{"compound": "silica(110) surface", "space_group": "#20", "system": "13.2 Å film", "method": "r²SCAN", "mean distance to the nearest neighbour [Å]": 1.581, "distance between the film's outermost nuclei [Å]": 11.57, "shortest distance between two atoms [Å]": 1.528}